Computed values

Within rev-vdW-DF2, an ordered monolayer of the thiol C12H10S (R-SH → RS* + ½ H2, R = biphenyl-4-yl) on clean RuAl(110) (surface density 3.99 molecules per nm², 2 in each cell) (remark: not checked against measurements; r2SCAN+rVV10's magnetism here may be an artefact) is found to have an energy change per molecule on reaction of the gas with the uncoated surface (negative if energy is released) of -2.73 eV, an energy change per unit area on reaction of the gas with the uncoated surface (negative if energy is released) of -10.9 eV/nm² and a bare-substrate work function of 4.94 eV.
An ordered monolayer of the thiol C11H25NS (R-SH → RS* + ½ H2, R = 11-aminoundecyl) on clean TiN(100) (surface density 3.74 molecules per nm², 1 in each cell) was studied in rev-vdW-DF2 (remark: not checked against measurements), where its energy change per molecule on reaction of the gas with the uncoated surface (negative if energy is released) equals -2.06 eV, its energy change per unit area on reaction of the gas with the uncoated surface (negative if energy is released) equals -7.7 eV/nm² and its bare-substrate work function equals 3.20 eV.